First-principles data

When Pb2SbVO6 (Amm2) is calculated with GGA-PBEsol, the mean density of states in a window of roughly ±0.2 eV centred on E_F is 0.296 states/eV per atom, the spin polarisation near the Fermi level is 83.37 % and the highest spin magnetic moment among all atomic sites is 1.357 μ_B.
We ran r²SCAN on Ti₃V₂N₅ (#71) (-0.5% [100] uniaxial strain) and found that its mean density of states in a window of roughly ±0.2 eV centred on E_F is 0.631 states/eV per atom, its E_strained − E_unstrained is 0.365 meV/atom and its longitudinal stress in uniaxial tension (+) or compression (−) is -2.270 GPa.
We ran GGA-PBE on TaMo (#65) ((001) in-plane biaxial strain of +0.8%) and found that its mean density of states in a window of roughly ±0.2 eV centred on E_F is 0.728 states/eV per atom, its mean carrier speed at the Fermi energy is 6.513 10⁵ m/s, its E_strained − E_unstrained is 2.003 meV/atom and its ⟨σ_∥⟩ (tension positive) is 2.387 GPa.
When CdCuO2 (P-4m2) is calculated with LDA, the mean density of states in a window of roughly ±0.2 eV centred on E_F is 0.232 states/eV per atom, the mean carrier speed at the Fermi energy is 5.000 10⁵ m/s, the G_VRH is 35.63 GPa, the Hill-averaged Young's modulus is 99.13 GPa, the C11 is 290.7 GPa and the C12 is 249.6 GPa.
When MnFeCo₃Pt₃ (#99) (using the MnFeCo₃Ni₃ cell parameters) is calculated with GGA-PBE, the mean density of states in a window of roughly ±0.2 eV centred on E_F is 1.064 states/eV per atom, the spin polarisation near the Fermi level is 23.38 % and the highest spin magnetic moment among all atomic sites is 2.861 μ_B.
When VPtTe₄ (#10) (external pressure of 6 GPa) is calculated with r²SCAN+rVV10, the mean density of states in a window of roughly ±0.2 eV centred on E_F is 0.404 states/eV per atom, the spin polarisation near the Fermi level is 24.80 % and the highest spin magnetic moment among all atomic sites is 1.804 μ_B.
We ran GGA-PBEsol on NiCu₉ (#187) (+1% [112̄0] uniaxial strain) and found that its mean density of states in a window of roughly ±0.2 eV centred on E_F is 0.409 states/eV per atom, its spin polarisation near the Fermi level is -4.52 %, its highest spin magnetic moment among all atomic sites is 0.126 μ_B and its longitudinal stress in uniaxial tension (+) or compression (−) is 2.033 GPa.
We ran vdW-DF-cx on TiMo (Pm-3m) and found that its mean density of states in a window of roughly ±0.2 eV centred on E_F is 1.697 states/eV per atom, its mean carrier speed at the Fermi energy is 4.206 10⁵ m/s, its Drude ħω_p (rms average over x, y and z) is 8.624 eV and its directionally averaged resistivity–mean free path product is 3.658 10⁻¹⁶ Ω m².